{"compound": "amorphous Ga-Zn oxide (Ga:Zn = 1:1)", "system": "O vacancy (charge +1; the missing O was bonded to 2 Ga and 2 Zn; nearest metals Zn at 1.9 Å, Ga at 2.0 Å, Ga at 2.5 Å, Zn at 2.6 Å and Zn at 3.1 Å)", "method": "HSE06 on r²SCAN geometries", "remark": "not checked against measurements; a learned potential made the glass; this form is never the stable one in HSE06", "rms EPR linewidth ΔB_rms (whole pattern, In, Ga and H hyperfine structure) [mT]": 33.7, "standard deviation of the complete electron paramagnetic resonance line shape from hyperfine coupling to all indium, gallium and hydrogen nuclei but the single largest contributor [mT]": 3.3, "spin PR (fraction of the ~160-atom supercell)": 0.046}
{"compound": "amorphous oxide with a metal composition of In:Ga:Zn = 1:2:1", "system": "O vacancy holding one H (charge 0; as H on metal; the missing O was bonded to 1 In, 2 Ga and 1 Zn; nearest metals Ga at 1.7 Å, In at 1.8 Å, Ga at 2.1 Å, Zn at 2.6 Å and Zn at 3.6 Å)", "method": "DFT-r2SCAN", "remark": "not checked against measurements; a learned potential made the glass; this form is never the stable one in HSE06", "rms EPR linewidth ΔB_rms (whole pattern, In, Ga and H hyperfine structure) [mT]": 152.0, "standard deviation of the complete electron paramagnetic resonance line shape from hyperfine coupling to all indium, gallium and hydrogen nuclei but the single largest contributor [mT]": 57.9, "spin PR (fraction of the ~170-atom supercell)": 0.052}
{"compound": "amorphous oxide with a metal composition of In:Ga:Zn = 1:1:2", "system": "O vacancy (charge +1; the missing O was bonded to 2 In and 1 Ga; nearest metals In at 2.1 Å, Ga at 2.5 Å, In at 2.6 Å, Zn at 3.1 Å and In at 4.0 Å)", "method": "DFT-r2SCAN", "remark": "not checked against measurements; a learned potential made the glass; this form is never the stable one in HSE06", "rms EPR linewidth ΔB_rms (whole pattern, In, Ga and H hyperfine structure) [mT]": 488.5, "standard deviation of the complete electron paramagnetic resonance line shape from hyperfine coupling to all indium, gallium and hydrogen nuclei but the single largest contributor [mT]": 19.4, "spin PR (fraction of the ~160-atom supercell)": 0.040}
{"compound": "amorphous In-Ga-Zn oxide (In:Ga:Zn = 2:1:3)", "system": "O vacancy (charge +1; the missing O was bonded to 1 In and 2 Zn; nearest metals Zn at 1.6 Å, In at 2.0 Å, Zn at 2.5 Å, Zn at 3.3 Å and Zn at 3.4 Å)", "method": "LAK on r²SCAN geometries", "remark": "not checked against measurements; a learned potential made the glass; the structure isn't a minimum in HSE06; it may ionize in a larger cell; this form is never the stable one in HSE06", "rms EPR linewidth ΔB_rms (whole pattern, In, Ga and H hyperfine structure) [mT]": 232.1, "standard deviation of the complete electron paramagnetic resonance line shape from hyperfine coupling to all indium, gallium and hydrogen nuclei but the single largest contributor [mT]": 13.5, "spin PR (fraction of the ~160-atom supercell)": 0.051}
{"compound": "amorphous In-Ga-Zn oxide (In:Ga:Zn = 2:1:2)", "system": "O vacancy holding one H (charge 0; as H on metal; the missing O was bonded to 1 In, 1 Ga and 1 Zn; nearest metals Ga at 1.8 Å, Zn at 1.9 Å, In at 2.7 Å, Zn at 3.0 Å and Zn at 3.3 Å)", "method": "DFT-r2SCAN", "remark": "not checked against measurements; a learned potential made the glass; it may ionize in a larger cell; this form is never the stable one in HSE06", "rms EPR linewidth ΔB_rms (whole pattern, In, Ga and H hyperfine structure) [mT]": 669.9, "standard deviation of the complete electron paramagnetic resonance line shape from hyperfine coupling to all indium, gallium and hydrogen nuclei but the single largest contributor [mT]": 26.1, "spin PR (fraction of the ~160-atom supercell)": 0.033}
{"compound": "amorphous oxide with a metal composition of In:Ga:Zn = 2:3:1", "system": "O vacancy (charge +1; the missing O was bonded to 3 In; nearest metals In at 2.0 Å, In at 2.1 Å, In at 2.5 Å, Zn at 3.4 Å and Ga at 3.5 Å)", "method": "HSE06 on r²SCAN geometries", "remark": "not checked against measurements; a learned potential made the glass; this form is never the stable one in HSE06", "rms EPR linewidth ΔB_rms (whole pattern, In, Ga and H hyperfine structure) [mT]": 294.9, "standard deviation of the complete electron paramagnetic resonance line shape from hyperfine coupling to all indium, gallium and hydrogen nuclei but the single largest contributor [mT]": 101.4, "spin PR (fraction of the ~170-atom supercell)": 0.047}
{"compound": "amorphous oxide with a metal composition of In:Ga:Zn = 3:1:1", "system": "O vacancy (charge +1; the missing O was bonded to 3 In; nearest metals In at 2.0 Å, In at 2.1 Å, In at 2.3 Å, In at 3.3 Å and Ga at 3.6 Å)", "method": "HSE06 on r²SCAN geometries", "remark": "not checked against measurements; a learned potential made the glass; it may ionize in a larger cell; this form is never the stable one in HSE06", "rms EPR linewidth ΔB_rms (whole pattern, In, Ga and H hyperfine structure) [mT]": 195.2, "standard deviation of the complete electron paramagnetic resonance line shape from hyperfine coupling to all indium, gallium and hydrogen nuclei but the single largest contributor [mT]": 134.7, "spin PR (fraction of the ~170-atom supercell)": 0.105}
{"compound": "amorphous InGaZnO4 (cooled at 3 K/ps)", "system": "interstitial H (charge 0; as H on metal; nearest metals Zn at 1.8 Å, Ga at 2.2 Å, Zn at 2.4 Å, Zn at 2.6 Å and Ga at 2.7 Å)", "method": "HSE06 on r²SCAN geometries", "remark": "not checked against measurements; a learned potential made the glass; this form is never the stable one in HSE06", "rms EPR linewidth ΔB_rms (whole pattern, In, Ga and H hyperfine structure) [mT]": 19.2, "standard deviation of the complete electron paramagnetic resonance line shape from hyperfine coupling to all indium, gallium and hydrogen nuclei but the single largest contributor [mT]": 5.6, "spin PR (fraction of the ~170-atom supercell)": 0.029}
{"compound": "amorphous gallium zinc oxide with an atomic Ga:Zn ratio of 1:2", "system": "O vacancy (charge +1; the missing O was bonded to 1 Ga and 3 Zn; nearest metals Ga at 2.0 Å, Zn at 2.2 Å, Zn at 2.3 Å, Zn at 2.7 Å and Zn at 3.3 Å)", "method": "DFT-r2SCAN", "remark": "not checked against measurements; a learned potential made the glass; this form is never the stable one in HSE06", "rms EPR linewidth ΔB_rms (whole pattern, In, Ga and H hyperfine structure) [mT]": 90.2, "standard deviation of the complete electron paramagnetic resonance line shape from hyperfine coupling to all indium, gallium and hydrogen nuclei but the single largest contributor [mT]": 2.4, "spin PR (fraction of the ~160-atom supercell)": 0.036}
{"compound": "Ga₂O₃ in the amorphous state", "system": "interstitial H (charge 0; as a hydroxyl; nearest metals Ga at 2.1 Å, Ga at 2.4 Å, Ga at 2.6 Å, Ga at 2.9 Å and Ga at 3.4 Å)", "method": "DFT-r2SCAN", "remark": "not checked against measurements; a learned potential made the glass; this form is never the stable one in HSE06", "rms EPR linewidth ΔB_rms (whole pattern, In, Ga and H hyperfine structure) [mT]": 112.4, "standard deviation of the complete electron paramagnetic resonance line shape from hyperfine coupling to all indium, gallium and hydrogen nuclei but the single largest contributor [mT]": 3.4, "spin PR (fraction of the ~180-atom supercell)": 0.023}
{"compound": "amorphous In-Zn oxide (In:Zn = 1:5)", "system": "O vacancy (charge +1; the missing O was bonded to 1 In and 3 Zn; nearest metals Zn at 2.0 Å, In at 2.0 Å, Zn at 2.3 Å, Zn at 2.4 Å and Zn at 3.6 Å)", "method": "HSE06 on r²SCAN geometries", "remark": "not checked against measurements; a learned potential made the glass; this form is never the stable one in HSE06", "rms EPR linewidth ΔB_rms (whole pattern, In, Ga and H hyperfine structure) [mT]": 117.6, "standard deviation of the complete electron paramagnetic resonance line shape from hyperfine coupling to all indium, gallium and hydrogen nuclei but the single largest contributor [mT]": 5.4, "spin PR (fraction of the ~150-atom supercell)": 0.082}
{"compound": "amorphous In-Ga-Zn oxide (In:Ga:Zn = 4:1:1)", "system": "O vacancy (charge +1; the missing O was bonded to 3 In and 1 Zn; nearest metals In at 2.0 Å, In at 2.3 Å, Zn at 2.4 Å, In at 2.4 Å and Zn at 3.2 Å)", "method": "HSE06 on r²SCAN geometries", "remark": "not checked against measurements; a learned potential made the glass; it may ionize in a larger cell; this form is never the stable one in HSE06", "rms EPR linewidth ΔB_rms (whole pattern, In, Ga and H hyperfine structure) [mT]": 302.7, "standard deviation of the complete electron paramagnetic resonance line shape from hyperfine coupling to all indium, gallium and hydrogen nuclei but the single largest contributor [mT]": 50.2, "spin PR (fraction of the ~170-atom supercell)": 0.048}
{"compound": "amorphous In-Ga-Zn oxide (In:Ga:Zn = 3:1:2)", "system": "O vacancy (charge +1; the missing O was bonded to 2 In, 1 Ga and 1 Zn; nearest metals Ga at 1.8 Å, In at 2.2 Å, In at 2.6 Å, Zn at 2.7 Å and Ga at 3.7 Å)", "method": "DFT-r2SCAN", "remark": "not checked against measurements; a learned potential made the glass; it may ionize in a larger cell; this form is never the stable one in HSE06", "rms EPR linewidth ΔB_rms (whole pattern, In, Ga and H hyperfine structure) [mT]": 104.5, "standard deviation of the complete electron paramagnetic resonance line shape from hyperfine coupling to all indium, gallium and hydrogen nuclei but the single largest contributor [mT]": 22.3, "spin PR (fraction of the ~170-atom supercell)": 0.032}
{"compound": "amorphous In-Ga-Zn oxide (In:Ga:Zn = 5:1:6)", "system": "interstitial H (charge 0; as H on metal; nearest metals Zn at 1.8 Å, Zn at 1.9 Å, In at 2.1 Å, Zn at 2.1 Å and In at 3.2 Å)", "method": "LAK on r²SCAN geometries", "remark": "not checked against measurements; a learned potential made the glass; the structure isn't a minimum in HSE06; this form is never the stable one in HSE06", "rms EPR linewidth ΔB_rms (whole pattern, In, Ga and H hyperfine structure) [mT]": 17.0, "standard deviation of the complete electron paramagnetic resonance line shape from hyperfine coupling to all indium, gallium and hydrogen nuclei but the single largest contributor [mT]": 12.0, "spin PR (fraction of the ~160-atom supercell)": 0.051}
{"compound": "amorphous oxide with a metal composition of In:Ga:Zn = 4:2:3", "system": "O vacancy holding one H (charge 0; as H on metal; the missing O was bonded to 2 In and 1 Zn; nearest metals In at 1.8 Å, Zn at 2.0 Å, In at 2.2 Å, In at 3.5 Å and Ga at 3.5 Å)", "method": "HSE06 on r²SCAN geometries", "remark": "not checked against measurements; a learned potential made the glass; it may ionize in a larger cell; this form is never the stable one in HSE06", "rms EPR linewidth ΔB_rms (whole pattern, In, Ga and H hyperfine structure) [mT]": 292.5, "standard deviation of the complete electron paramagnetic resonance line shape from hyperfine coupling to all indium, gallium and hydrogen nuclei but the single largest contributor [mT]": 138.4, "spin PR (fraction of the ~170-atom supercell)": 0.048}
{"compound": "amorphous indium gallium oxide with an atomic In:Ga ratio of 2:1", "system": "O vacancy (charge +1; the missing O was bonded to 1 In and 2 Ga; nearest metals Ga at 2.0 Å, In at 2.1 Å, Ga at 2.6 Å, Ga at 2.9 Å and In at 3.6 Å)", "method": "DFT-r2SCAN", "remark": "not checked against measurements; a learned potential made the glass; the structure isn't a minimum in HSE06; it may ionize in a larger cell; this form is never the stable one in HSE06", "rms EPR linewidth ΔB_rms (whole pattern, In, Ga and H hyperfine structure) [mT]": 233.3, "standard deviation of the complete electron paramagnetic resonance line shape from hyperfine coupling to all indium, gallium and hydrogen nuclei but the single largest contributor [mT]": 71.8, "spin PR (fraction of the ~180-atom supercell)": 0.100}
{"compound": "amorphous indium zinc oxide with an atomic In:Zn ratio of 1:3", "system": "O vacancy (charge +1)", "method": "DFT-r2SCAN", "remark": "not checked against measurements; a learned potential made the glass; such forms are almost never the stable ones; most sites may ionize in a larger cell; some sites ionize in HSE06", "standard deviation σ of the entire electron paramagnetic resonance spectrum due to indium, gallium and hydrogen hyperfine splittings, mean of 16 sites [mT]": 136.6, "minimum standard deviation of the full EPR spectrum due to In, Ga and H hyperfine coupling among 16 sites [mT]": 12.7, "standard deviation σ of the entire electron paramagnetic resonance spectrum due to indium, gallium and hydrogen hyperfine splittings, largest of 16 sites [mT]": 410.9, "1σ spread over 16 sites in the rms width of the full EPR spectrum due to In, Ga and H hyperfine splittings [mT]": 145.1}
{"compound": "amorphous oxide with a metal composition of In:Ga:Zn = 2:1:1", "system": "interstitial H (charge 0; as H on metal; nearest metals In at 1.9 Å, Ga at 2.5 Å, In at 3.0 Å, Zn at 3.2 Å and In at 3.3 Å)", "method": "DFT-r2SCAN", "remark": "not checked against measurements; a learned potential made the glass; the structure isn't a minimum in HSE06; this form is never the stable one in HSE06", "rms EPR linewidth ΔB_rms (whole pattern, In, Ga and H hyperfine structure) [mT]": 59.6, "standard deviation of the complete electron paramagnetic resonance line shape from hyperfine coupling to all indium, gallium and hydrogen nuclei but the single largest contributor [mT]": 15.8, "spin PR (fraction of the ~170-atom supercell)": 0.057}
{"compound": "amorphous Ga-Zn oxide (Ga:Zn = 1:5)", "system": "interstitial H (charge 0; as H on metal; nearest metals Zn at 1.8 Å, Zn at 1.8 Å, Zn at 2.6 Å, Zn at 2.7 Å and Zn at 3.1 Å)", "method": "DFT-r2SCAN", "remark": "not checked against measurements; a learned potential made the glass; the structure isn't a minimum in HSE06; this form is never the stable one in HSE06", "rms EPR linewidth ΔB_rms (whole pattern, In, Ga and H hyperfine structure) [mT]": 11.2, "standard deviation of the complete electron paramagnetic resonance line shape from hyperfine coupling to all indium, gallium and hydrogen nuclei but the single largest contributor [mT]": 0.8, "spin PR (fraction of the ~150-atom supercell)": 0.072}
{"compound": "amorphous indium gallium oxide with an atomic In:Ga ratio of 1:2", "system": "O vacancy (charge +1)", "method": "LAK on r²SCAN geometries", "remark": "not checked against measurements; a learned potential made the glass; such forms are almost never the stable ones; some sites may ionize in a larger cell", "standard deviation σ of the entire electron paramagnetic resonance spectrum due to indium, gallium and hydrogen hyperfine splittings, mean of 25 sites [mT]": 172.7, "minimum standard deviation of the full EPR spectrum due to In, Ga and H hyperfine coupling among 25 sites [mT]": 54.8, "standard deviation σ of the entire electron paramagnetic resonance spectrum due to indium, gallium and hydrogen hyperfine splittings, largest of 25 sites [mT]": 646.9, "1σ spread over 25 sites in the rms width of the full EPR spectrum due to In, Ga and H hyperfine splittings [mT]": 147.8}
{"compound": "amorphous In-Zn oxide (In:Zn = 1:1)", "system": "interstitial H (charge 0; as H on metal; nearest metals Zn at 1.7 Å, In at 2.2 Å, Zn at 2.3 Å, In at 2.6 Å and Zn at 2.9 Å)", "method": "LAK on r²SCAN geometries", "remark": "not checked against measurements; a learned potential made the glass; the structure isn't a minimum in HSE06; this form is never the stable one in HSE06", "rms EPR linewidth ΔB_rms (whole pattern, In, Ga and H hyperfine structure) [mT]": 21.7, "standard deviation of the complete electron paramagnetic resonance line shape from hyperfine coupling to all indium, gallium and hydrogen nuclei but the single largest contributor [mT]": 16.0, "spin PR (fraction of the ~160-atom supercell)": 0.054}
{"compound": "amorphous indium zinc oxide with an atomic In:Zn ratio of 2:1", "system": "O vacancy holding two H (charge +1; as two H on metals; the missing O was bonded to 3 In and 1 Zn; nearest metals In at 2.2 Å, In at 2.2 Å, In at 2.5 Å, Zn at 2.6 Å and In at 3.3 Å)", "method": "DFT-r2SCAN", "remark": "not checked against measurements; a learned potential made the glass; the structure isn't a minimum in HSE06; this form is never the stable one in HSE06", "rms EPR linewidth ΔB_rms (whole pattern, In, Ga and H hyperfine structure) [mT]": 21.5, "standard deviation of the complete electron paramagnetic resonance line shape from hyperfine coupling to all indium, gallium and hydrogen nuclei but the single largest contributor [mT]": 16.2, "spin PR (fraction of the ~170-atom supercell)": 0.045}
{"compound": "amorphous In-Ga oxide (In:Ga = 1:1)", "system": "O vacancy (charge +1; the missing O was bonded to 1 In and 2 Ga; nearest metals Ga at 1.9 Å, Ga at 2.0 Å, In at 2.5 Å, In at 2.9 Å and Ga at 3.2 Å)", "method": "DFT-r2SCAN", "remark": "not checked against measurements; a learned potential made the glass; it may ionize in a larger cell; this form is never the stable one in HSE06", "rms EPR linewidth ΔB_rms (whole pattern, In, Ga and H hyperfine structure) [mT]": 59.8, "standard deviation of the complete electron paramagnetic resonance line shape from hyperfine coupling to all indium, gallium and hydrogen nuclei but the single largest contributor [mT]": 28.2, "spin PR (fraction of the ~180-atom supercell)": 0.049}
{"compound": "amorphous In-Ga oxide (In:Ga = 3:1)", "system": "O vacancy (charge +1; the missing O was bonded to 3 In; nearest metals In at 2.1 Å, In at 2.3 Å, In at 2.4 Å, In at 2.8 Å and Ga at 3.7 Å)", "method": "DFT-r2SCAN", "remark": "not checked against measurements; a learned potential made the glass; it may ionize in a larger cell; this form is never the stable one in HSE06", "rms EPR linewidth ΔB_rms (whole pattern, In, Ga and H hyperfine structure) [mT]": 152.6, "standard deviation of the complete electron paramagnetic resonance line shape from hyperfine coupling to all indium, gallium and hydrogen nuclei but the single largest contributor [mT]": 84.8, "spin PR (fraction of the ~180-atom supercell)": 0.097}